DFT results

ZrSn2GeSi2N8 [Pm]
functional: MS2
remark: doubtful: it includes the strain energy of another functional's geometry
energy of mixing ΔE_mix (reference states: Sn3GeSi2N8 and Zr3GeSi2N8, both in space group Pm): 12.53 meV/atom